Computed values

When interstitial C at the perfect 60° dislocation in cubic silicon (Si) (Fd-3m) (Burgers vector 1/2⟨110⟩, line along ⟨110⟩, glide plane (111), core structure: glide set, with a 5/7 ring and its core atoms paired along the line, one defect per 15.4 Å of line) is calculated with HSE06 on r2SCAN geometries (remark: the same calculation in r2SCAN missed its lab check), the binding energy to the dislocation (positive if they attract, charge 0) is 1.94 eV.